DFT results

As measured, SnCsS3 (P-1) has a band gap of 2.44 eV (triclinic). At the r²SCAN+rVV10 level, triclinic SnCsS$_3$ [P$\bar{1}$] shows a theoretical smallest direct gap of 2.15 eV. According to HSE06, tetragonal LiCa$_2$C$_3$H [P4/mbm] has a theoretical smallest direct gap of 2.36 eV. According to HSE06, orthorhombic MgLi$_2$H$_4$ [Pbam] has a theoretical smallest direct gap of 5.20 eV. At the HSE06 level, monoclinic SiICl$_2$ [P2$_1$/c] shows a theoretical smallest direct gap of 4.66 eV. According to HSE06, monoclinic K$_4$P$_2$O$_6$·4H$_2$O [P2$_1$/c] has a theoretical smallest direct gap of 5.77 eV. At the HSE06 level, orthorhombic Sr$_3$OTe$_2$ [Pnma] shows a theoretical smallest direct gap of 2.84 eV. According to HSE06, chalcopyrite SnMgP$_2$ has a theoretical smallest direct gap of 2.10 eV and a theoretical E$_g$^SOC of 2.09 eV. According to HSE06, chalcopyrite CaGeN$_2$ has a theoretical smallest direct gap of 4.03 eV and a theoretical E$_g$^SOC of 4.03 eV.